Simulation summary

W3BC3 (Imm2)
functional: DFT (PBEsol)
density of states within about 0.2 eV of the Fermi level: 0.520 states/eV per atom

PdSnBiSb (Pm)
functional: HSE06 hybrid DFT
density of states within about 0.2 eV of the Fermi level: 0.262 states/eV per atom

Sr2Pt3LiAs4 (P-4m2), using the Sr2Pt3LiSb4 cell parameters
functional: vdW-DF-C09
remark: doubtful
density of states within about 0.2 eV of the Fermi level: 0.376 states/eV per atom

Sc6HfZrO2 (Cm)
functional: DFT (PBEsol)
density of states within about 0.2 eV of the Fermi level: 1.109 states/eV per atom
shear modulus (Hill average): 51.00 GPa
Young's modulus (Hill average): 129.3 GPa
Poisson's ratio (Hill average): 0.267
longitudinal speed of sound in a polycrystal: 5.571 km/s
transverse speed of sound in a polycrystal: 3.140 km/s

TiAgCu2 (Pmm2), on the lattice of CoAgCu2
functional: HSE06 hybrid DFT
remark: doubtful
density of states within about 0.2 eV of the Fermi level: 0.346 states/eV per atom

Ba5In (P4/mmm), +1% uniaxial strain along [100]
functional: DFT-LDA
density of states within about 0.2 eV of the Fermi level: 1.280 states/eV per atom

CsCl-type CoFe, (110) plane strained biaxially by +4.5%
functional: BEEF-vdW
density of states within about 0.2 eV of the Fermi level: 0.735 states/eV per atom
mean Fermi velocity: 3.846 10⁵ m/s
spin polarisation near the Fermi level: -60.06 %
largest spin moment on one atom: 2.866 μB
magnetocrystalline anisotropy (positive for an easy axis): -0.059 meV/atom
magnetocrystalline anisotropy per volume (positive for an easy axis): -0.776 MJ/m³
observed: unstrained Fe0.5Co0.5 (alloy): magnetic anisotropy constant -0.0068 MJ/m³ (293 K, K1; composition in %); unstrained CoFe (Pm-3m): ordered moment 2.8 μB (for Fe, ordered alloy, approximate, neutron diffraction and magnetization)

Ni2CuGa (P4/mmm), on the lattice of Ni2CuSn
functional: r2SCAN meta-GGA
density of states within about 0.2 eV of the Fermi level: 0.398 states/eV per atom
shear modulus (Hill average): 48.12 GPa
Young's modulus (Hill average): 122.5 GPa
elastic constant C11: 136.2 GPa
elastic constant C12: 66.24 GPa
elastic constant C13: 71.00 GPa